Calculated properties

- hexagonal gallium nitride, Sn–B complex (SnGa–BGa), charge +1, C1 symmetry, local vibrational mode: the 4th highest of 7, mainly a stretch of N-B, in a phonon gap: r2SCAN vibration angle of the defect's B atom with respect to the c-axis 60 degrees